Simulation summary

Crystal & Case & Method & Remark & Result \\
\hline
uncharged 180° domain wall in a CuInP2S6-type monolayer of CuInP2S6 & at +2% biaxial strain, started between two rows of mobile ions, two walls per 4 cells & PBEsol & not checked against measurements; the wall may be at a saddle, and functionals differ widely & wall energy (negative if stripes are preferred) -11.45 meV/Å; wall width (from the steepest gradient between rows) 5.3 Å; peak polar displacement between the walls as a share of the uniform layer's 1.02 \\
an uncharged 180° domain wall in an SnS-type monolayer of SnTe & at +4% strain along the armchair axis with the other axis held, started between two rows, two walls per 6 cells & r2SCAN+rVV10 & not checked against measurements; the wall may be at a saddle, and functionals differ widely & wall energy (negative if stripes are preferred) 42.69 meV/Å; peak polar displacement between the walls as a share of the uniform layer's 0.72 \\
uncharged 180° domain wall in an NbOI2-type monolayer of NbOBr2 & at +2% strain along the metal-oxygen chain axis with the other axis held, started between two pairs of chains, two walls per 4 cells & LDA & not checked against measurements; the wall may be at a saddle, and functionals differ widely & wall energy (negative if stripes are preferred) 0.33 meV/Å; wall width (from the steepest gradient between rows) 4.0 Å; peak polar displacement between the walls as a share of the uniform layer's 1 \\
an uncharged 180° domain wall in an NbOI2-type monolayer of NbOCl2 & at +2% strain along the metal-oxygen chain axis with the other axis held, started between two pairs of chains, two walls per 4 cells & PBEsol & not checked against measurements; the wall may be at a saddle, and functionals differ widely & wall energy (negative if stripes are preferred) 0.67 meV/Å; wall width (from the steepest gradient between rows) 3.7 Å; peak polar displacement between the walls as a share of the uniform layer's 1 \\
uncharged 180° domain wall in an SnS-type monolayer of GeS & started on a row with an upper metal, two walls per 6 cells & r2SCAN+rVV10 & not checked against measurements; the wall may be at a saddle, and functionals differ widely & wall energy (negative if stripes are preferred) 226.51 meV/Å; peak polar displacement between the walls as a share of the uniform layer's 1.07 \\
an uncharged 180° domain wall in an NbOI2-type monolayer of NbOI2 & at +2% strain along the metal-oxygen chain axis with the other axis held, started within a pair of chains, two walls per 2 cells & PBEsol & not checked against measurements; the wall may be at a saddle, and functionals differ widely & wall energy (negative if stripes are preferred) 0.84 meV/Å; peak polar displacement between the walls as a share of the uniform layer's 0.98 \\
uncharged 180° domain wall in an SnS-type monolayer of SnSe & at +4% strain along the armchair axis with the other axis held, started between two rows, two walls per 10 cells & LDA & not checked against measurements; the walls overlap; the wall may be at a saddle, and functionals differ widely & wall energy (negative if stripes are preferred) 14.87 meV/Å; peak polar displacement between the walls as a share of the uniform layer's 0.79 \\
an uncharged 180° domain wall in an SnS-type monolayer of SnS & at +2% strain along the armchair axis with the other axis held, started between two rows, two walls per 10 cells & LDA & not checked against measurements; the walls overlap; the wall may be at a saddle, and functionals differ widely & wall energy (negative if stripes are preferred) 8.76 meV/Å; peak polar displacement between the walls as a share of the uniform layer's 0.67 \\